Compound, Space group, Method, Density of electronic states g(E) within roughly 0.2 eV on either side of the Fermi level [states/eV per atom]
ZrNi2P2, I4/mmm, optPBE-vdW, 0.445